DFT results

Crystal & Symmetry & System & Method & Result \\
\hline
monoclinic TaCa$_2$Na$_3$O$_6$ & No. 12 & - & r²SCAN & hole eff. mass (8° from bc-plane normal) 3.2 m0; hole effective mass along the b axis 3.5 m0; hole effective mass at 8° from the c axis 11 m0 \\
Y2FeIr3 & R-3m & - & r²SCAN & electron occupation of the 4d subshell per yttrium atom 2.2; Y 4d-band center vs. E$_F$ (occupied states) -2.78 eV; electron occupation of the 3d subshell per iron atom 6.5; Fe 3d-band center vs. E$_F$ (occupied states) -3.25 eV; electron occupation of the 5d subshell per iridium atom 8.0; Ir 5d-band center vs. E$_F$ (occupied states) -2.93 eV \\
tetragonal Rh$_2$MoV & No. 123 & - & r²SCAN & average Bader volume per V atom 9.6 Å3; average Bader volume per Mo atom 13.9 Å3; average Bader volume per Rh atom 16.1 Å3 \\
monoclinic Bi$_2$PtPd$_6$ & No. 12 & - & r²SCAN & average Bader charge of Pd -0.16 e; average Bader charge of Pt -0.48 e; average Bader charge of Bi 0.72 e \\
CoMn5(PO4)6 & P1 & - & r2SCAN+U shifted to the HSE06 gap & 589 nm refractive index along an indicatrix axis inclined at 28° to b 2.20; refractive index at 589 nm at 17° to the c axis 2.35; index of refraction at 589 nm along a principal axis tilted 34° from a 2.45 \\
orthorhombic NiMnTa & No. 74 & - & r²SCAN & zz component of the Ta electric-field-gradient tensor in its principal axis system -5.36 ×10²¹ V/m²; η$_Q$(Ta) 0.68; absolute value of the nuclear quadrupole coupling constant of tantalum 411 MHz; highest pure quadrupole resonance frequency of tantalum 83.7 MHz; zz component of the Mn electric-field-gradient tensor in its principal axis system -1.71 ×10²¹ V/m²; η$_Q$(Mn) 0.66 \\
monoclinic UK$_3$Cl$_6$ & No. 14 & - & r2SCAN+U & atomic volume 32.5 Å^3/atom \\
orthorhombic SnLa$_2$N & No. 66 & - & r2SCAN+rVV10 & ε$_1$ at 633 nm 2.1; imaginary part of the dielectric function at 633 nm 8.5 \\
rhombohedral GaAuMg$_4$ & No. 166 & - & r²SCAN & unscreened plasma energy of the conduction electrons 5.57 eV; smallest eigenvalue of the unscreened plasma frequency tensor 5.02 eV; lowest plasmon frequency 2.21 eV; optical transparency window width ΔE above the plasmon 0.00 eV; Q$_{LSP}$ (−ε′/ε″) at 633 nm 1.6; solar absorptance of an opaque sample 27 % \\
tetragonal SnIn$_2$MgAs$_4$ & No. 121 & - & HSE06 & computed electronic band gap 0.92 eV \\
trigonal RuCu$_2$Sr$_3$O$_9$ & No. 164 & - & r²SCAN & enthalpy of formation -1.79 eV atom⁻¹ \\
orthorhombic Sn$_4$Rh$_5$Ba$_2$ & No. 69 & - & r²SCAN & 44 component of the elastic stiffness tensor in Voigt notation 27.2 GPa; 55 component of the elastic stiffness tensor in Voigt notation 58.2 GPa; 66 component of the elastic stiffness tensor in Voigt notation 35.9 GPa \\
orthorhombic Al$_6$Mn$_6$La & No. 44 & - & r²SCAN & N(E$_F$) 0.53 per eV per atom \\
orthorhombic MnGdTlSe$_3$ & No. 63 & - & r2SCAN+rVV10 & atomic volume 27.3 Å^3/atom \\
rhombohedral MnTi$_2$P$_3$O$_{12}$ & No. 167 & - & r2SCAN+U & shear elastic modulus 61.9 GPa; E-modulus 162 GPa; negative ratio of transverse to axial strain 0.31; mass density 3.22 g/cm^3; K 140 GPa; universal anisotropy 0.05 \\
Y2Ir3ZnGa4 & P-4m2 & - & r²SCAN & plasma frequency ω$_p$ 4.43 eV; rms Fermi velocity ⟨v_F²⟩^(1/2) 5.33 ×10⁵ m/s; product of resistivity and mean free path 13.9 ×10⁻¹⁶ Ω m²; minimum plasma frequency 2.45 eV; largest intraband plasma frequency 5.14 eV; best-axis ρλ 10.4 ×10⁻¹⁶ Ω m² \\
MgZrIn2 & I4/mmm & - & r²SCAN & volume-normalized absorption cross section of a small nanosphere in water (400–700 nm) 12 μm²/μm³; volume-normalized absorption cross section of a small nanosphere in water (700–1350 nm) 5.4 μm²/μm³ \\
Ni7SnSb2 & I4/mmm & - & r²SCAN & Ni 3d partial density of states at the Fermi level per eV per Ni atom 0.29; Sn 5s partial density of states at the Fermi level per eV per Sn atom 0.028; Sn 5p partial density of states at the Fermi level per eV per Sn atom 0.22; Sb 5s partial density of states at the Fermi level per eV per Sb atom 0.018; Sb 5p partial density of states at the Fermi level per eV per Sb atom 0.27 \\
monoclinic SnLa$_6$S$_5$ & No. 12 & - & r2SCAN+rVV10 & interband contribution to ε$_2$ at 3 eV 5.9; interband contribution to ε$_2$ at 5 eV 4.5 \\
NaV2O4 & C2/c & - & r2SCAN+U shifted to the HSE06 gap & refractive index at 589 nm for light polarized along b 1.88; refractive index at 589 nm at 29° to the c axis 2.56; index of refraction at 589 nm along a principal axis tilted 14° from a 2.12 \\
orthorhombic WNbBa$_2$N$_5$ & No. 36 & - & r²SCAN & energy above hull (E$_{hull}$) 32 meV/atom; cohesive energy 5.75 eV atom⁻¹; mass density 6.81 g/cm^3; DFT+SOC formation energy -1.026 eV atom⁻¹ \\
trigonal ZrKCsCl$_6$ & No. 163 & - & r2SCAN+rVV10 shifted to the HSE06 gap & direct absorption edge (α = 1 μm⁻¹) 5.21 eV; computed absorption onset relative to the band gap 0.04 eV; direct absorption edge (α = 10 μm⁻¹) 5.49 eV; direct absorption coefficient at 589 nm 0.00 per μm; limiting efficiency of a 0.5-micrometre-thick solar cell based on the direct absorption spectrum 0.0 % \\
cubic NpInK$_2$O$_6$ & No. 225 & 237Np Mössbauer spectroscopy & r²SCAN & Np isomer shift δ (vs. NpAl$_2$) -81 mm/s; quadrupolar coupling constant at the Np nucleus 0.00 mm/s \\
monoclinic CePO$_4$Cl & No. 12 & - & r2SCAN shifted to the HSE06 gap & refractive index at 589 nm for light polarized along b 2.15; refractive index at 589 nm at 5° to the c axis 2.50; refractive index (589 nm, nearly ⊥ bc plane) 2.68 \\